Computed values

We ran PBEsol ΔSCF on r2SCAN+rVV10 geometries on a C atom (bonded to 2 H, C and S) of intact adsorbed EtSH on hydroxylated monoclinic HfO₂(1̄11) surface (2.3 terminal OH/nm², 2.3 bridging OH/nm²) (adsorbate coverage of 0.76 per nm²) (remark: its lab check passed, but had no case like this) and found that its C 1s XPS binding energy referred to the vacuum level of the surface before adsorption and calibrated to a single measured peak is 290.41 eV.
We ran DFT-HSE06 on a near-interface O vacancy in a-Al₂O₃/β-Ga₂O₃(2̄01) (0.7 Å into the amorphous Al2O3 from interface 2, at a site bonded to 2 Al + 2 Ga, Fermi level at the VBM of β-Ga2O3, against O2 molecules) (remark: one site in one model; a lower structure may be missing; not checked against measurements) and found that its formation energy, charge state +2 is -2.08 eV.
We ran ωB97M-V//ωB97X-D3(BJ) on the H⁻ + Si(CF₃)⁺ (rearranged) ion-pair channel of gas-phase SiH(CF₃) under electron impact (remark: not checked against measurements) and found that its Eth (thermochemical, 0 K) is 8.91 eV.
We ran transition-state theory on ωB97M(2)//PBE0-D3(BJ) on the gas-phase reaction Mg(NMe2)2 → MgH(NMe2) + MeN=CH2 (remark: not checked against measurements; the saddle lies below the separated products) and found that its common logarithm of the unimolecular rate coefficient in the high-pressure limit (s⁻¹), 200 °C is -0.5, its common logarithm of the unimolecular rate coefficient in the high-pressure limit (s⁻¹), 300 °C is 2.0 and its common logarithm of the unimolecular rate coefficient in the high-pressure limit (s⁻¹), 400 °C is 3.8.
We ran r2SCAN+rVV10 on a Pca2_1 ZrO₂ (111) slab in vacuum (5 cation layers) (4 adsorbed H₂O per face in a 46 Å² cell, negative face given 1 H⁺ taken from the positive face, polar direction c) (remark: not checked against measurements) and found that its avg. OH–cation bond length (CN 2, negative polar face) is 2.22 Å, its mean q_Bader of OH bound to 2 cations (P− surface) is -0.71 e, its mean Bader charge of H2O bound to no cations (at the polarization's negative face) is -0.01 e, its mean M–(μ_1-H₂O) distance on the P− side is 2.35 Å and its avg. Bader partial charge of H₂O (bound to 1 cation, negative polar surface) is 0.00 e.
When the reaction O-H* + HfCp(NMe2)3 → O-Hf(C5H5)(NMe2)2* + HNMe2 (first ligand exchange) on OH-terminated α-cristobalite SiO₂(101), 4.9 single SiOH/nm² (1.63 nm² surface cell) is calculated with transition-state theory on ωB97M-V//r2SCAN+rVV10 (remark: r2SCAN+rVV10 missed its lab check on barriers; a lower path may exist), the log₁₀ of the first-order rate constant for reaction from the adsorbed state, in s⁻¹, at 100 °C is 11.5, the log₁₀ of the first-order rate constant for reaction from the adsorbed state, in s⁻¹, at 200 °C is 11.6, the log₁₀ of the first-order rate constant for reaction from the adsorbed state, in s⁻¹, at 300 °C is 11.7 and the log₁₀ of the first-order rate constant for reaction from the adsorbed state, in s⁻¹, at 400 °C is 11.8.
We ran DFT-PBEsol on antipolar orthorhombic (Pbca) Hf₀.₅Zr₀.₅O₂ doped with 6.25 cat.% La, charge-compensated by oxygen vacancies on 1.56% of the O sites (epitaxially strained to the (111) plane of the polar phase at -1% biaxial strain, in its own lowest-energy orientation, single Hf₁₅Zr₁₅La₂O₆₃ SQS) (remark: not checked against measurements) and found that its film energy relative to the polar orthorhombic phase (Pca2_1) film is -6.2 meV per formula unit.
We ran rev-vdW-DF2 on the reaction Al(CH3)Cl2* → AlCl2* + CH3* on Co(0001) (remark: this method missed its lab check; no saddle, as the path falls straight to the products; a reactant or product has no intact minimum) and found that its E_max(proposed path) − E(gas-phase reactant) is -1.42 eV.
We ran RPBE on rescaled r2SCAN geometries on a free-standing 0.63 nm thick (110) film of RhAl [Pm-3m] (3 atomic layers, with 8 F atoms/nm² adsorbed in an ordered layer on the top face, 300 K, current along [1-10]) (remark: not checked against measurements) and found that its ballistic Landauer conductance per unit width at μ − EF = -0.2 eV is 3.40 G₀/nm, its ballistic Landauer conductance per unit width at μ − EF = -0.1 eV is 2.97 G₀/nm, its ballistic Landauer conductance per unit width at μ − EF = +0.1 eV is 2.98 G₀/nm and its ballistic Landauer conductance per unit width at μ − EF = +0.2 eV is 2.81 G₀/nm.
We ran harmonic transition-state theory on optB88-vdW//rev-vdW-DF2 on Ta(CH₃)₂NCl₂* dissociation into Ta(CH₃)₂Cl₂* and N* on the N-terminated ε-TaN(101̄1) surface (remark: the same calculation in rev-vdW-DF2 missed its lab check on barriers; a lower path, on which other bonds change too, may exist; the barrier may be too low, as DFT didn't follow the whole path) and found that its 200 °C forward rate constant, log10(k/s⁻¹) is -3.1, its 300 °C forward rate constant, log10(k/s⁻¹) is -0.3, its 400 °C forward rate constant, log10(k/s⁻¹) is 1.7 and its lg(k_rev/s⁻¹) at 300 °C, site-normalised, unit coverages is 3.9.
We ran r2SCAN+rVV10//rev-vdW-DF2 on decomposition of adsorbed CHCO to adsorbed CH and adsorbed CO on the Rh(111) surface (remark: the same calculation in rev-vdW-DF2 missed its lab check; the slab's lower magnetic state isn't used) and found that its forward barrier Ea,fwd, referenced to the adsorbed reactant is 0.20 eV.
When aqueous-phase Si–N bond cleavage by H2O in the silicon nitride model cluster Si(NH₂)₂(OH)-NH₂ (in neat water with 3 additional explicit waters, associative route) is calculated with LC-ωPBE-D3(BJ)/SMD//B3LYP-D4 (remark: this method missed its lab check; ωB97M-V's Si-N barriers are far below those from measured etch rates), the Gibbs free energy barrier at 25 °C (largest rise from the reactants or any preceding minimum) is 52.0 kJ/mol and the decadic logarithm of the Eyring–Polanyi rate per bond in s⁻¹ at 25 °C in neat water is 3.7.